Task: estimate the r2SCAN result for V6SiAs (Pm-3) (-1.5% uniaxial strain along [001]).
Answer: D(E) averaged from about 0.2 eV below to about 0.2 eV above EF 0.946 states/eV per atom, energy difference ΔE with respect to the unstrained lattice 2.493 meV per atom and uniaxial stress (tension positive) -4.364 GPa

Task: estimate the r2SCAN+D3(BJ)-ATM result for rhombohedral CdCl2 (R-3m) (+1% isotropic strain within the (0001) plane) (remark: without LO-TO splitting).
Answer: highest phonon wavenumber at q = 0 (without LO–TO splitting) 227 cm^-1

Q: What does Vashishta (force field) give for WZ InP (+1.6% axial strain in the [1-100] direction)?
A: The energy difference ΔE with respect to the unstrained lattice is 1.643 meV per atom and the uniaxial stress (tension positive) is 1.259 GPa.

Q: What does PBE give for InGaAl2N4 (P3m1)?
A: The electron band mass is 0.19 m0.

Task: estimate the PET-OMat-S (machine-learned potential) result for trigonal IrNi3Si2 (P-3m1).
Answer: elastic stiffness constant C44 59.78 GPa

Q: What does vdW-DF-C09 give for monoclinic CSi3O8 (C2/m)?
A: The hole effective mass (harmonic mean over directions) is 1.413 m0.

Task: estimate the PBEsol result for PtCdGa4Bi4 (C222) (at 4.5 GPa).
Answer: b-axis length 11.55 Å, volumetric mass density 10.24 g/cm3, average nearest-neighbour interatomic distance 2.755 Å and Pt-site bond length averaged over the 8 nearest neighbours 2.753 Å

Q: What does PBEsol give for tetragonal WRu2Co (P4/mmm)?
A: The lowest ω_opt(Γ) (< 0 if imaginary) is 123.2 cm^-1.